{"compound": "free-standing (100) slab of polar orthorhombic (Pca21) ZrO₂ with 6 cation layers", "system": "polar c axis, 1×2 surface cell (51 Å²), unpassivated, 2 Nd_Zr + 1 V_O per cell, Nd in the surface cation layer", "method": "LDA on r2SCAN+rVV10 geometries", "remark": "not checked against measurements; the doped film is only metastable", "solution energy (taking up hexagonal Nd2O3 and giving off monoclinic ZrO2) [eV per Nd]": -0.255, "change on doping in the vacuum-level step (face near the dopants minus far face) [eV]": -1.50}